DFT-r2SCAN predicts that Al2BP2As [P3m1] has a conduction-band effective mass of 0.35 mₑ.

PBEsol+D3(BJ) predicts that CaLiN [P42/mmc, no. 131] has a conduction-band effective mass of 0.29 mₑ.

DFT-r2SCAN predicts that BaSrZnAs2 [Cmc21] has a conduction-band effective mass of 0.16 mₑ.

DFT-PBEsol predicts that Ca4NaB3N6 [Im-3m, no. 229] has a conduction-band effective mass of 0.40 mₑ.

OFR2 gives CdZnCl4 [P2221, no. 17] a conduction-band effective mass of 0.49 mₑ.

DFT-HSE06 gives Ga4In2AsP3Sb2 [C2, no. 5] a conduction-band effective mass of 0.07 mₑ.

MS2 predicts that Nb2Li2Se3Te [P3m1, no. 156] has a conduction-band effective mass of 0.52 mₑ.

r²SCAN+D3(BJ)-ATM gives Ca3Ga2O6 [I4/mmm] a conduction-band effective mass of 0.41 mₑ.

rev-vdW-DF2 gives Hg2GeTe4 [I-42m] (remark: doubtful: the gap is so narrow that the bands may be inverted) a conduction-band effective mass of 0.05 mₑ.

DFT (LDA) predicts that SnPb2Br6 [R-3m, no. 166] has a conduction-band effective mass of 0.37 mₑ.

WC gives KHI2 [R-3m, no. 166] a conduction-band effective mass of 0.49 mₑ.

rVV10 predicts that WMo3S12 [P4, no. 75] has a conduction-band effective mass of 0.40 mₑ.

r²SCAN+D3(BJ) gives Hg2Cd2Se2TeS [P1] a conduction-band effective mass of 0.03 mₑ.

DFT-PBEsol gives AsTeS [C2/m] (remark: doubtful: the gap is so narrow that the bands may be inverted) a conduction-band effective mass of 0.25 mₑ.

TASK predicts that Ba3S2Te [P-3m1, no. 164] has a conduction-band effective mass of 0.43 mₑ.

DFT (LDA) predicts that Ge2BiInTe5 [Cm] (remark: doubtful: the gap is so narrow that the bands may be inverted) has a conduction-band effective mass of 0.32 mₑ.

AM05 gives LiZn2ScO4 [I-42m] a conduction-band effective mass of 0.41 mₑ.

TASK gives Ge2MgSe2Te [Immm, no. 71] a conduction-band effective mass of 0.15 mₑ.

DFT-r2SCAN gives Sr5AsP7 [Cm, no. 8] a conduction-band effective mass of 0.44 mₑ.

MGGAC gives BiCaO3 [R3, no. 146] (remark: doubtful) a conduction-band effective mass of 3.99 mₑ.

DFT-r2SCAN predicts that Al3GaO4 [P1] (remark: doubtful) has a conduction-band effective mass of 0.80 mₑ.

DFT-r2SCAN predicts that KNaCu2Se2 [P-3m1] has a conduction-band effective mass of 0.11 mₑ.

MS2 predicts that MoWO6 [R3m, no. 160] has a conduction-band effective mass of 0.91 mₑ.

rVV10 predicts that PbIn2Br6 [R3, no. 146] has a conduction-band effective mass of 0.41 mₑ.

optB88-vdW gives LiAg2NbS4 [P-42m] a conduction-band effective mass of 1.31 mₑ.

DFT-r2SCAN gives silver metaphosphate [C2/m, no. 12] a conduction-band effective mass of 0.45 mₑ.

AK13 predicts that TiSi3C4 [P-4m2, no. 115] has a conduction-band effective mass of 0.42 mₑ.

DFT-PBEsol gives SnPb2STe2 [P3m1, no. 156] (remark: doubtful: the gap is so narrow that the bands may be inverted) a conduction-band effective mass of 0.11 mₑ.

DFT-r2SCAN gives In2S2Se [Imm2, no. 44] a conduction-band effective mass of 0.19 mₑ.

DFT-r2SCAN predicts that SnCuLiMgSe4 [I-4, no. 82] has a conduction-band effective mass of 0.17 mₑ.

DFT-PBEsol predicts that Al2AgLiTe4 [I-42m, no. 121] has a conduction-band effective mass of 0.17 mₑ.

PBEsol+D3(BJ)-ATM+SOC predicts that InTlFr2Br6 [Fm-3m, no. 225] has a conduction-band effective mass of 0.26 mₑ.